Calculated properties

formula  space group  case  functional  remark  result
C15 Mo<sub>2</sub>Zr  -  uniaxially strained by +1.6% along [110], zero transverse strain  r2SCAN+rVV10  -  average DOS within approximately ±0.2 eV of the Fermi level 0.518 states/eV per atom
VW2Ge3Si3  Cm  -  GGA-PBEsol  -  average DOS within approximately ±0.2 eV of the Fermi level 0.329 states/eV per atom
A15 GaNb<sub>3</sub>  -  -  GGA-PBE  -  average DOS within approximately ±0.2 eV of the Fermi level 1.422 states/eV per atom
Al<sub>2</sub>MgCGe  P3m1, No. 156  -  GGA-PBEsol  -  average DOS within approximately ±0.2 eV of the Fermi level 0.207 states/eV per atom
NiCoGeSi  Pmc2<sub>1</sub>, No. 26  -2.25% biaxial strain parallel to (100)  LDA  -  average DOS within approximately ±0.2 eV of the Fermi level 0.302 states/eV per atom
TiIrCo<sub>2</sub>Si<sub>4</sub> (titanium iridium cobalt silicide)  Pm, No. 6  at a pressure of 12 GPa  SCAN  -  average DOS within approximately ±0.2 eV of the Fermi level 0.613 states/eV per atom
HfZrNbN<sub>3</sub> (hafnium zirconium niobium nitride)  P3m1, No. 156  -  GGA-PBE  -  average DOS within approximately ±0.2 eV of the Fermi level 0.354 states/eV per atom
CoAg intermetallic  P-6m2, No. 187  constrained to the CoCu lattice  GGA-PBEsol  -  average DOS within approximately ±0.2 eV of the Fermi level 1.078 states/eV per atom; mean carrier speed at the Fermi energy 3.027 10⁵ m/s; spin polarization around the Fermi energy -73.12 %; highest spin magnetic moment among all atomic sites 1.544 μ_B
Mn<sub>2</sub>La<sub>2</sub>N<sub>3</sub>Cl<sub>3</sub>  P-6m2, No. 187  constrained to the In<sub>2</sub>Mn<sub>2</sub>N<sub>3</sub>Cl<sub>3</sub> lattice  RPBE  -  average DOS within approximately ±0.2 eV of the Fermi level 0.195 states/eV per atom; spin polarization around the Fermi energy 63.92 %; highest spin magnetic moment among all atomic sites 3.963 μ_B
TaCr3Si4  R3  +3% uniaxial strain along [0001]  GGA-PBE  -  average DOS within approximately ±0.2 eV of the Fermi level 0.902 states/eV per atom
ZrTiNb<sub>2</sub>N<sub>4</sub> (zirconium titanium niobium nitride)  C2/m, No. 12  +2% uniaxial strain parallel to [100]  AM05  -  average DOS within approximately ±0.2 eV of the Fermi level 0.360 states/eV per atom
cubic antiperovskite MgCNi<sub>3</sub>  -  at a pressure of 6 GPa  r²SCAN  -  average DOS within approximately ±0.2 eV of the Fermi level 0.828 states/eV per atom
MgCd<sub>2</sub>SnO<sub>4</sub> (magnesium cadmium tin oxide)  P3m1, No. 156  -  revTPSS  -  average DOS within approximately ±0.2 eV of the Fermi level 0.084 states/eV per atom
VSn<sub>3</sub>S<sub>8</sub> (vanadium tin sulfide)  -  two-dimensional (2D) nanosheet, biaxial in-plane strain ε = +1.5%  GGA-PBE  doubtful: the cells may be in different spin or electronic states, so their differences needn't come from the stated change  average DOS within approximately ±0.2 eV of the Fermi level 0.316 states/eV per atom; spin polarization around the Fermi energy 95.79 %; highest spin magnetic moment among all atomic sites 0.840 μ_B
CoPt<sub>2</sub>NiGe<sub>4</sub> (cobalt platinum nickel germanide)  Pm, No. 6  +0.8% uniaxial strain parallel to [100]  LAK  -  average DOS within approximately ±0.2 eV of the Fermi level 0.331 states/eV per atom
Ni2PAs  C2/m  +2.4% biaxial strain in the (100) plane, other dimensions held  GGA-PBEsol  -  average DOS within approximately ±0.2 eV of the Fermi level 0.487 states/eV per atom; E<sub>strained</sub> − E<sub>unstrained</sub> 16.64 meV/atom; mean biaxial stress (tension positive) 8.017 GPa
antifluorite magnesium plumbide  -  -  GGA-PBE  doubtful  average DOS within approximately ±0.2 eV of the Fermi level 0.132 states/eV per atom
tungsten disilicide  P6/mmm, No. 191  -  GGA-PBE  -  average DOS within approximately ±0.2 eV of the Fermi level 0.424 states/eV per atom; total energy with respect to the P6222 structure 611.1 meV/atom
Ag<sub>2</sub>MgZnH<sub>6</sub> (silver magnesium zinc hydride)  Fm-3m, No. 225  -  GGA-PBEsol  -  average DOS within approximately ±0.2 eV of the Fermi level 0.071 states/eV per atom
WNbCN  Pmm2, No. 25  -  GGA-PBEsol  -  average DOS within approximately ±0.2 eV of the Fermi level 0.126 states/eV per atom
NiAs-type titanium arsenide  P6<sub>3</sub>/mmc, No. 194  -  SCAN  -  average DOS within approximately ±0.2 eV of the Fermi level 0.758 states/eV per atom; mean carrier speed at the Fermi energy 2.955 10⁵ m/s
ZrHfSiGe  Pmm2, No. 25  -  GGA-PBE  -  average DOS within approximately ±0.2 eV of the Fermi level 0.417 states/eV per atom
Ag<sub>2</sub>CuSn intermetallic  P2<sub>1</sub>/m, No. 11  ε<sub>biax</sub> = +3% in the (001) plane, all other strains zero  GGA-PBEsol  -  average DOS within approximately ±0.2 eV of the Fermi level 0.266 states/eV per atom; E<sub>strained</sub> − E<sub>unstrained</sub> 19.31 meV/atom; mean biaxial stress (tension positive) 5.665 GPa
GaInNAs  Pm, No. 6  -0.5% uniaxial strain parallel to [010]  GGA-PBE  -  average DOS within approximately ±0.2 eV of the Fermi level 0.109 states/eV per atom